Relaxed structures from a DFT study of the reaction O-H* + GeBr4 → O-GeBr3* + HBr (first ligand exchange) on hydroxylated α-Al2O3(0001), with 15.3 bridging OH per nm²

They can include metastable forms, forms that only their symmetry keeps from distorting, and reference structures, such as a clean host or a free molecule. Many lattices were held, and may come from another functional. Learned potentials proposed many of the starting structures, and made any amorphous part.

A slab (49 Al, 3 Br, 1 Ge, 20 H and 84 O atoms), relaxed in r2SCAN+rVV10 with the first 35 atoms held:
157
Lattice="12.5758 0 0 -6.2879 10.891 0 0 0 25" pbc="T T F"
Al 0.001 0 6
Al 8.085 1.556 6
Al 3.594 3.112 6
Al -0.897 4.668 6
Al 7.187 6.224 6
Al 2.696 7.78 6
Al -1.796 9.335 6
O 11.002 0.59 6.137
O 1.299 1.069 6.137
O 3.871 1.453 6.137
O 6.511 2.146 6.137
O 9.383 2.625 6.137
O -0.621 3.009 6.137
O 2.019 3.702 6.137
O 4.892 4.181 6.137
O 7.464 4.565 6.137
O -2.472 5.258 6.137
O 0.401 5.737 6.137
O 2.972 6.121 6.137
O 5.612 6.814 6.137
O -4.091 7.293 6.137
O -1.519 7.677 6.137
O 1.121 8.369 6.137
O 3.994 8.848 6.137
O 6.565 9.233 6.137
O -3.37 9.925 6.137
O -0.498 10.404 6.137
O 2.074 10.789 6.137
Al 5.391 1.038 7.002
Al 0.899 2.594 7.002
Al 8.984 4.149 7.002
Al 4.492 5.705 7.002
Al 0.001 7.261 7.002
Al -4.491 8.817 7.002
Al 3.594 10.373 7.002
Al 2.695 0.518 7.281
Al 10.78 2.073 7.279
Al 6.29 3.63 7.278
Al 1.798 5.187 7.279
Al -2.696 6.743 7.275
Al 5.39 8.3 7.281
Al 0.9 9.855 7.276
O 4.277 0.069 8.278
O 6.788 0.559 8.274
O 9.6 0.932 8.276
O -0.213 1.624 8.279
O 2.295 2.124 8.291
O 5.11 2.492 8.281
O 7.871 3.177 8.276
O 10.381 3.669 8.272
O 0.622 4.043 8.286
O 3.376 4.727 8.288
O 5.884 5.22 8.28
O 8.697 5.598 8.271
O -1.116 6.29 8.271
O 1.399 6.78 8.275
O 4.203 7.149 8.28
O 6.97 7.845 8.275
O -3.093 8.339 8.271
O -0.284 8.711 8.273
O 2.479 9.403 8.272
O 4.992 9.894 8.274
O -4.773 10.269 8.276
Al 8.09 1.551 9.149
Al -0.902 4.667 9.138
Al 7.185 6.221 9.145
Al 2.692 7.784 9.149
Al -1.796 9.335 9.145
Al 0.001 -0.001 9.155
Al 3.603 3.109 9.157
Al 5.396 1.036 9.608
Al 0.897 2.594 9.618
Al 8.976 4.145 9.603
Al 4.487 5.705 9.613
Al -0.002 7.27 9.596
Al -4.495 8.817 9.604
Al 3.595 10.369 9.608
O 0.19 5.632 10.44
O 8.308 7.184 10.447
O 1.316 8.251 10.446
O 3.807 8.731 10.446
O 8.364 0.119 10.456
O 11.189 0.475 10.463
O 1.112 0.964 10.464
O 3.865 1.678 10.451
O 6.703 2.036 10.454
O 9.2 2.517 10.46
O -0.626 3.233 10.459
O 2.208 3.609 10.532
O 4.685 4.081 10.499
O 7.461 4.788 10.453
O -2.297 5.144 10.453
O 2.961 6.304 10.478
O 5.803 6.7 10.454
O -1.517 7.901 10.454
O 6.565 9.458 10.454
O -3.18 9.809 10.454
O -0.677 10.296 10.459
Al 2.696 0.504 11.374
Al 10.78 2.063 11.386
Al 6.298 3.637 11.387
Al 1.73 5.204 11.361
Al -2.693 6.745 11.376
Al 5.398 8.297 11.398
Al 0.918 9.838 11.379
Al 12.551 0.006 11.733
Al 8.064 1.574 11.716
Al 3.596 3.104 11.737
Al -0.954 4.68 11.698
Al 7.187 6.252 11.706
Al 2.719 7.781 11.717
Al -1.807 9.351 11.71
O 5.148 2.625 12.529
O 1.547 6.655 12.535
O 6.951 0.43 12.606
H 4.83 0.592 12.625
O 9.603 1.1 12.561
O -0.425 1.536 12.625
O 2.459 1.97 12.592
O 7.657 3.099 12.618
O 10.526 3.548 12.606
O 0.594 4.242 12.566
O 6.033 5.142 12.575
O 8.718 5.763 12.553
O -1.321 6.21 12.607
H 4.514 6.437 12.646
H -0.579 6.84 12.603
O 4.249 7.367 12.583
O 6.795 7.772 12.596
O -2.936 8.223 12.593
H 7.543 8.393 12.619
O -0.269 8.87 12.563
O 2.28 9.297 12.609
O 5.119 9.772 12.579
O -4.761 10.426 12.552
O -2.213 10.869 12.614
H 0.333 2.143 12.661
H 8.411 3.714 12.658
H 3.047 9.896 12.655
O 3.224 4.561 12.877
H 7.363 0.147 13.428
H 2.785 1.634 13.431
H 5.427 2.711 13.443
H -1.647 3.265 13.433
H -2.556 7.941 13.429
H 5.364 9.405 13.432
H 9.776 1.345 13.471
H 0.602 4.568 13.469
H 6.336 4.887 13.452
H 8.871 6.019 13.463
H 1.677 6.617 13.487
H -0.122 9.17 13.461
H -4.592 10.615 13.476
Ge 3.225 4.515 14.594
Br 1.662 3.093 15.551
Br 5.218 3.868 15.592
Br 2.768 6.553 15.568
